Formula & Space group & Case & Method & Remark & Result \\
\hline
cubic Pd(111)/trigonal SrMg2As2(0001), lattice match 2 & - & - & r²SCAN+rVV10 with HSE06 band edges & this method failed a lab check: a barrier's change between two metals on one substrate & E_c − E_F at the interface 0.943 eV; E_F − E_v at the interface 0.915 eV \\
a-SiO2/Os interface & - & - & r²SCAN & a learned potential made the glass & effective work function 4.63 eV; electrode work function (WF) after interface cleavage 4.88 eV; unrelaxed work of separation 0.845 J/m^2 \\
Pt(111)/YF3(010) interface & - & - & r²SCAN+rVV10 & - & interfacial distance 2.53 Å \\
Pd(111) on CaO(001) (rock salt structure) & - & - & r²SCAN+rVV10 & this method failed a lab check: a work of adhesion's change between two substrates & work of separation 1.20 J/m^2; adhesion work (no more than twice the surface energy of the metal) 1.20 J/m^2; contact angle 111 deg \\
hexagonal RhTe(10-11)/tetragonal MgF2(110) & - & - & r²SCAN+rVV10 & this method failed a lab check: work of separation & work of separation 0.538 J/m^2 \\
P42/mnm ZnF2(100) on P21/c Pb2O3(100) & - & - & r²SCAN+rVV10 with HSE06 band edges & - & valence band offset E_v(ZnF2) − E_v(Pb2O3) -1.97 eV; conduction band offset E_c(ZnF2) − E_c(Pb2O3) 2.19 eV \\
monoclinic NdNbO4(010)/orthorhombic Ta3N5(110) & - & - & r²SCAN+rVV10 & - & work of separation 1.44 J/m^2; closest atomic contact across the interface 2.07 Å; interface dipole Δ -1.00 eV \\
R-3m PtCoO2(01-12) on Im-3 IrAs3(110) & - & - & r²SCAN+rVV10 & - & closest atomic contact across the interface 2.23 Å; interface dipole Δ 0.768 eV \\
1L-BiOBr/1L-MoS2 & - & - & HSE06 with r²SCAN's spin-orbit shift & - & calculated E_g(MoS2) 2.07 eV; calculated E_g(BiOBr) 3.08 eV \\
cubic TiN(100)/tetragonal BaTe3(001), lattice match 2 & - & - & r²SCAN+rVV10 & - & closest atomic contact across the interface 2.85 Å; interface dipole Δ -1.96 eV \\
trigonal TiTe2(0001)/cubic Mg2Ge(111) & - & - & r²SCAN+rVV10 with HSE06 band edges & this method failed a lab check: a barrier's change between two metals on one substrate & E_c − E_F at the interface 0.477 eV; E_F − E_v at the interface -0.0555 eV \\
a-ZrO2/Ag3Pt interface & - & - & r²SCAN & a learned potential made the glass; this method failed a lab check: effective work function on HfO₂ & effective work function 4.27 eV \\
hexagonal Ti(10-10)/orthorhombic WTe2(001) & - & - & r²SCAN+rVV10 & - & work of separation 1.80 J/m^2; closest atomic contact across the interface 2.67 Å; contact potential difference Φ(Ti) − Φ(WTe2) -0.748 eV \\
orthorhombic Na3AgO2(110) on tetragonal Cu2CdSiTe4(001) & - & - & r²SCAN+rVV10 with HSE06 band edges & - & valence band offset E_v(Na3AgO2) − E_v(Cu2CdSiTe4) -0.340 eV; conduction band offset E_c(Na3AgO2) − E_c(Cu2CdSiTe4) 0.815 eV \\
B1 yttrium(III) nitride & - & (100) slab & r²SCAN & - & ionization potential (IP) 3.33 eV \\
HfTaC2 & R-3m & - & r²SCAN & - & compression modulus 294 GPa \\
Fm-3m Al(100) on F-43m TmNiSb(100) & - & - & r²SCAN+rVV10 with HSE06 band edges & this method failed a lab check: a barrier's change between two metals on one substrate; 4f levels left out & E_c − E_F at the interface 0.163 eV; E_F − E_v at the interface 0.220 eV \\
1L-InSe/1L-BiOBr & - & - & r²SCAN+rVV10 with HSE06 band edges & this method failed a lab check: barrier for holes & valence band offset E_v(BiOBr) − E_v(InSe) -1.47 eV \\
cubic RuAl(110)/rhombohedral Te4O9(0001), lattice match 2 & - & - & r²SCAN+rVV10 & this method failed a lab check: work of separation & work of separation 1.52 J/m^2 \\
cubic TaIr3(110)/orthorhombic HfGeTe4(010) & - & - & r²SCAN+rVV10 & - & closest atomic contact across the interface 2.60 Å; interface dipole Δ 0.245 eV \\
cubic BeS(110) on orthorhombic OsSb2(010), lattice match 2 & - & - & r²SCAN+rVV10 with HSE06 band edges & - & valence band offset E_v(BeS) − E_v(OsSb2) -1.98 eV; conduction band offset E_c(BeS) − E_c(OsSb2) 1.22 eV \\
2L-MgTl2Se4 & - & - & r²SCAN+rVV10 & - & k_n 42.9 GPa/nm; interlayer sliding stiffness 9.19 GPa/nm; interlayer gap measured between outermost atom centers 2.99 Å \\
AlAs0.5625Sb0.4375/Zn0.125Mg0.875S0.625Te0.375 on InP(110) & - & - & HSE06 + SOC & this method failed a lab check: barrier for electrons & conduction band offset E_c(Zn0.125Mg0.875S0.625Te0.375) − E_c(AlAs0.5625Sb0.4375) -0.0420 eV \\
a-Al2O3/AlTa interface & - & - & r²SCAN & a learned potential made the glass; this method failed a lab check: effective work function on HfO₂ & effective work function 3.77 eV \\
rhombohedral MgB9N(0001)/cubic AgCl(100) & - & - & r²SCAN+rVV10 & - & work of separation 1.29 J/m^2; closest atomic contact across the interface 1.92 Å; interface dipole Δ -0.0126 eV \\
orthorhombic SrNbO3(100)/cubic AlAs(110) & - & - & r²SCAN+rVV10 & this method failed a lab check: work of separation & work of separation 1.76 J/m^2 \\
cubic Ag(111)/cubic Cu3VS4(110) & - & - & r²SCAN+rVV10 & this method failed a lab check: work of separation & work of separation 1.02 J/m^2 \\
tetragonal CuAl2(110)/hexagonal BN(0001) & - & - & r²SCAN+rVV10 & this method failed a lab check: work of separation & work of separation 0.392 J/m^2 \\
Pca21 ZrO2(100) on Fm-3m SrSe(100) & - & - & r²SCAN+rVV10 with HSE06 band edges & - & valence band offset E_v(ZrO2) − E_v(SrSe) -2.66 eV; conduction band offset E_c(ZrO2) − E_c(SrSe) -0.0952 eV \\
orthorhombic Ni2Si(100)/cubic Al(110), lattice match 4 & - & - & r²SCAN+rVV10 & - & work of separation 3.78 J/m^2; closest atomic contact across the interface 2.32 Å; contact potential difference Φ(Ni2Si) − Φ(Al) 0.414 eV \\
tetragonal GaSiO3 & No. 88 & carriers: electrons & HSE06 & - & minimum vertical separation between the two lowest conduction bands near the CBM (HSE06, up to 5 eV) 0.11 eV \\
1L-BiITe/1L-MoS2 & - & - & HSE06 with r²SCAN's spin-orbit shift & - & calculated E_g(MoS2) 2.07 eV; calculated E_g(BiITe) 1.17 eV \\